DFT results

LiGaAsCl [I2₁2₁2₁] by DFT-PBE (remark: doubtful) → static dielectric constant ε0 21.4
AlN (aluminum nitride), ε_[112̄0] = +1.6%, uniaxial by DFT-PBEsol → lattice parameter a 3.115 Å, unit-cell edge length c 4.966 Å, D_calc 3.229 g/cm^3, average nearest-neighbor distance 1.894 Å, distance from nitrogen to the closest atom in its first coordination shell 1.894 Å, maximum first-shell bond length around nitrogen 1.905 Å; vs observed: unstrained AlN (wurtzite, P63mc): a = 3.112, c = 4.982 Å, density 3.26 g/cm³ (300 K)
Ga₂PAs [P3m1], keeping the In₂PAs lattice by DFT-PBEsol → average nearest-neighbor distance 2.564 Å, average nearest-neighbor distance at the 4-coordinate Ga site 2.591 Å
LaAl₃O₆ (lanthanum aluminum oxide) [R3], keeping the InAl₃O₆ lattice by DFT-PBE → K0 232 GPa
TiCr₃O₆ (titanium chromium oxide) [R3] by DFT-r2SCAN (remark: doubtful) → net magnetic moment μ 0.20 μ_B/atom
NiCoO₂ (nickel cobalt oxide) [R3̄m] by DFT-r2SCAN (remark: doubtful) → DOS within ~0.2 eV of EF 0.212 states/eV per atom
YPt₂Si₂ (yttrium platinum silicide) [P4/nmm] by CHGNet 0.3.0 (machine-learned potential) → average volume per atom 17.4 Å³ per atom
Ga₂AlSb₃ (gallium aluminum antimonide) [P3m1] by DFT-PBEsol → lattice parameter a 4.317 Å, unit-cell edge length c 21.35 Å, D_calc 5.125 g/cm^3, average nearest-neighbor distance 2.649 Å, distance from antimony to the closest atom in its first coordination shell 2.646 Å, maximum first-shell bond length around antimony 2.674 Å
Al₂PSb [R3m] by revPBE → calculated Eg (direct) 0.349 eV
ZnInAlO₄ (zinc indium aluminum oxide) [Imma], ε_[010] = -4.5%, uniaxial by DFT-PBEsol (remark: doubtful) → hole effective mass mh* harmonically averaged over directions 1.731 mₑ
MoN [P63/mmc] by DFT (LDA) → DOS within ~0.2 eV of EF 0.397 states/eV per atom
MnFe₅Se₆ (manganese iron selenide) [P3̄m1], (0001) biaxial strain, ε = +1.2% by DFT (LDA) → strain along the (0001) plane normal -1.057 %